{"compound": "C16H14IN3O2", "space_group": "P1", "method": "HSEsol", "theoretical smallest valence-to-conduction band gap at the same k-point [eV]": 3.987}
{"compound": "CAl4Cl6O", "space_group": "R3m", "method": "LDA", "conduction-band effective mass [mₑ]": 0.86}
{"compound": "Co2HfMg", "space_group": "Fm-3m", "method": "MS1", "formation energy [eV atom⁻¹]": -0.27}
{"compound": "Sc2AgCuBa4O8", "space_group": "I4/mmm", "method": "r²SCAN", "ρ_calc [g/cm³]": 5.087, "mean nearest-neighbour distance [Å]": 2.121, "unit-cell parameter a [Å]": 5.613, "c [Å]": 19.45, "⟨dNN⟩ (Sc site, 2-fold coordination) [Å]": 1.922}
{"compound": "C6H7NO3", "space_group": "P21/m", "system": "under an applied pressure of 3 GPa", "method": "HSE03", "remark": "doubtful", "orientationally averaged effective hole mass (harmonic average) [mₑ]": 1.887}
{"compound": "Pt2TiS3Se3", "space_group": "P3m1", "method": "SCAN+rVV10", "formation energy [eV atom⁻¹]": -0.79}
{"compound": "HfK2HF5", "space_group": "Amm2", "system": "under an applied pressure of 8 GPa", "method": "MS1", "median energy of optical transitions [eV]": 12.69}
{"compound": "VNiO4", "space_group": "C2/m", "system": "ε_[010] = +3%, uniaxial", "method": "LDA", "mean density of states in a window of roughly ±0.4 eV centred on EF [states/eV per atom]": 0.396, "spin polarisation in the vicinity of the Fermi level [%]": 16.89, "largest local spin magnetic moment μ_spin [Bohr magnetons]": 0.342}
{"compound": "WS2", "system": "sheet, -1% biaxial strain in its plane", "method": "GFN1-xTB (tight binding)", "remark": "without LO-TO splitting", "highest optical phonon frequency at Γ [cm-1]": 456}
{"compound": "ZnCu2Au6", "space_group": "Fmmm", "method": "PBEsol", "formation energy [eV atom⁻¹]": -0.09}
{"compound": "TaSiC2", "space_group": "P-4m2", "method": "vdW-DF2", "lowest ω_opt(Γ) (< 0 if imaginary) [cm-1]": 207.2}
{"compound": "Al5InP2Sb4", "space_group": "Cm", "method": "PBEsol", "formation energy [eV atom⁻¹]": -0.17}